Crystal & Symmetry & Case & Theory & Remark & Result \\
\hline
fluorite calcium fluoride & - & niobium-on-calcium substitution, with 5% niobium & DFT-PBEsol & doubtful: the cell isn't fully relaxed & net spin magnetic moment per cell 1 μ_B; largest local spin magnetic moment μ$_{spin}$ 0.634 μ_B \\
ordered In$_{0.125}$Al$_{0.875}$As & Pmm2, #25 & neutral vacant arsenic site (site 5 of 6), supercell of 32 atoms & r2SCAN+rVV10 & doubtful & net spin magnetic moment per cell 1 μ_B \\
RbCl (rubidium chloride) & R3m, #160 & sulfur-on-chlorine substitution (site 2 of 2), with 12.5% sulfur & PBEsol+SOC & - & net spin magnetic moment per cell 0.997 μ_B; maximum on-site orbital magnetic moment (absolute value) 0.001 μ_B \\
In$_{2}$Ga$_{4}$P$_{5}$As & P3m1, #156 & lead-on-gallium substitution (site 2 of 4), with 25% lead & DFT-PBEsol & doubtful & net spin magnetic moment per cell 0.471 μ_B; largest local spin magnetic moment μ$_{spin}$ 0.100 μ_B \\
GdBi$_{2}$O$_{4}$Cl & P4/mmm, #123 & tellurium-on-chlorine substitution, 1-in-4 replacement & DFT-PBEsol & doubtful & net spin magnetic moment per cell 27.45 μ_B; largest local spin magnetic moment μ$_{spin}$ 6.814 μ_B \\
CsO3Cl & R3m & S substituting for Cl, 1 in 7 & DFT-PBEsol & - & net spin magnetic moment per cell 1 μ_B; largest local spin magnetic moment μ$_{spin}$ 0.207 μ_B \\
Ga$_{4}$N$_{3}$P & Pmn2$_{1}$, #31 & neutral vacant gallium site (site 3 of 3), supercell of 32 atoms & N12 & - & net spin magnetic moment per cell 3.001 μ_B; largest local spin magnetic moment μ$_{spin}$ 0.531 μ_B \\
ilmenite CdSnO3 & R-3 & Gd substituting for Cd, 1 in 8 & PBEsol+SOC & doubtful & net spin magnetic moment per cell 6.924 μ_B; largest local spin magnetic moment μ$_{spin}$ 6.730 μ_B; maximum on-site orbital magnetic moment (absolute value) 0.022 μ_B \\
KCr$_{3}$O$_{8}$ & P$\bar{1}$, #2 & neutral vacant oxygen site (site 1 of 3), supercell of 36 atoms & r2SCAN+rVV10 & - & net spin magnetic moment per cell 11 μ_B; largest local spin magnetic moment μ$_{spin}$ 2.371 μ_B \\
In$_{2}$Ga$_{6}$Se$_{7}$S & P3m1, #156 & arsenic-on-selenium substitution (site 3 of 7), 1-in-21 replacement & HSE06+D3(BJ) & doubtful & net spin magnetic moment per cell 1 μ_B \\
ScAlTa$_{2}$O$_{8}$ & P2/m, #10 & neutral vacant oxygen site (next to 2 Sc and 1 Ta), supercell of 24 atoms & DFT (LDA) & doubtful & net spin magnetic moment per cell 0.387 μ_B; largest local spin magnetic moment μ$_{spin}$ 0.115 μ_B \\
α-copper(II) orthovanadate & P$\bar{1}$, #2 & ruthenium-on-vanadium substitution, 1-in-4 replacement & optPBE-vdW & - & net spin magnetic moment per cell 1.003 μ_B; largest local spin magnetic moment μ$_{spin}$ 0.514 μ_B \\
WMoSeTe$_{3}$ & P3m1, #156 & antimony-on-tungsten substitution (next to 6 Se), with 12.5% antimony & DFT (LDA) & doubtful & net spin magnetic moment per cell 0.084 μ_B; largest local spin magnetic moment μ$_{spin}$ 0.020 μ_B \\
Lu2ScAlO6 & C2/m & neutral Lu vacancy, 40-atom cell & r2SCAN+D3(BJ)-ATM & - & net spin magnetic moment per cell 3 μ_B; largest local spin magnetic moment μ$_{spin}$ 0.751 μ_B \\
Na$_{5}$PuO$_{6}$ & C2/m, #12 & neutral vacant sodium site (site 2 of 3), supercell of 36 atoms & DFT-PBEsol & - & net spin magnetic moment per cell 2 μ_B; largest local spin magnetic moment μ$_{spin}$ 0.966 μ_B \\
Rb$_{5}$AgAs$_{2}$ & R$\bar{3}$m, #166 & tin-on-arsenic substitution, 1-in-8 replacement & DFT-HSE06 & - & net spin magnetic moment per cell 1 μ_B; largest local spin magnetic moment μ$_{spin}$ 0.252 μ_B \\
NaScAg$_{2}$Cl$_{6}$ & R3, #146 & mercury-on-silver substitution (site 2 of 2), 1-in-8 replacement & MS1 & - & net spin magnetic moment per cell 0.995 μ_B; largest local spin magnetic moment μ$_{spin}$ 0.416 μ_B \\
InGa3Se4 & Pmm2 & Sb substituting for Se (site 2 of 4), 1 in 16 & N12 & doubtful & net spin magnetic moment per cell 0.189 μ_B; largest local spin magnetic moment μ$_{spin}$ 0.039 μ_B \\
clinopyroxene MgGeO3 & C2/c & Au substituting for Mg (site 1 of 2), 1 in 8 & DFT (LDA) & - & net spin magnetic moment per cell 1 μ_B; largest local spin magnetic moment μ$_{spin}$ 0.513 μ_B \\
NaNiAsO$_{4}$ & R$\bar{3}$, #148 & chlorine-on-oxygen substitution (3-fold site), 1-in-24 replacement & r2SCAN+rVV10 & - & net spin magnetic moment per cell 11 μ_B; largest local spin magnetic moment μ$_{spin}$ 1.693 μ_B \\
rock-salt yttrium mononitride & Fm$\bar{3}$m, #225 & ruthenium-on-yttrium substitution, with 6.25% ruthenium & BEEF-vdW & - & net spin magnetic moment per cell 1 μ_B; largest local spin magnetic moment μ$_{spin}$ 0.568 μ_B \\
KCuTe & P63/mmc & Cd substituting for Cu, 1 in 8 & DD-RSH-CAM & doubtful & net spin magnetic moment per cell 0.000 μ_B; largest local spin magnetic moment μ$_{spin}$ 0.000 μ_B \\
Ba$_{2}$PrSbO$_{6}$ & R$\bar{3}$, #148 & neutral barium-on-praseodymium antisite, supercell of 40 atoms & PBEsol+SOC & doubtful & net spin magnetic moment per cell 4.823 μ_B; largest local spin magnetic moment μ$_{spin}$ 1.549 μ_B; maximum on-site orbital magnetic moment (absolute value) 1.406 μ_B \\
RbLiZnSe$_{2}$ & I$\bar{4}$m2, #119 & arsenic-on-selenium substitution, 1-in-18 replacement & DFT-r2SCAN & - & net spin magnetic moment per cell 1 μ_B; largest local spin magnetic moment μ$_{spin}$ 0.411 μ_B \\
ZnMoO4 & - & Li substituting for Zn in a sheet, 1 in 6 & DFT-r2SCAN & doubtful & net spin magnetic moment per cell 1 μ_B \\
K2Mo2O7 & P-1 & F substituting for O (site 3 of 7), 1 in 28 & DFT-PBEsol & - & net spin magnetic moment per cell 1 μ_B; largest local spin magnetic moment μ$_{spin}$ 0.447 μ_B \\
MgAlNO & Pca2$_{1}$, #29 & copper-on-magnesium substitution, 1-in-8 replacement & vdW-DF-cx+U & - & net spin magnetic moment per cell 1 μ_B; largest local spin magnetic moment μ$_{spin}$ 0.681 μ_B \\
rock-salt radium oxide & - & lanthanum-on-radium substitution, 1-in-16 replacement & DFT-r2SCAN & doubtful: the moment doesn't fit the electron count, so bands are partly filled on this k-mesh & net spin magnetic moment per cell 0.774 μ_B; largest local spin magnetic moment μ$_{spin}$ 0.023 μ_B \\
Rb2BaO2 & C2/m & Cl substituting for O, 1 in 14 & DFT-r2SCAN & doubtful & net spin magnetic moment per cell 0.000 μ_B; largest local spin magnetic moment μ$_{spin}$ 0.002 μ_B \\
Zr$_{3}$S$_{4}$Se$_{2}$ & P$\bar{3}$m1, #164 & neutral vacant sulfur site (site 1 of 2), supercell of 36 atoms & rVV10 & doubtful: the moment doesn't fit the electron count, so bands are partly filled on this k-mesh & net spin magnetic moment per cell 1.847 μ_B; largest local spin magnetic moment μ$_{spin}$ 0.234 μ_B \\
KHTeOF4 & P21 & neutral F vacancy (site 3 of 4), 32-atom cell & DFT-PBEsol & - & net spin magnetic moment per cell 1 μ_B \\
CdSiN2 & I-42d & B substituting for Si, 1 in 8 & mBEEF & - & net spin magnetic moment per cell 1 μ_B; largest local spin magnetic moment μ$_{spin}$ 0.123 μ_B \\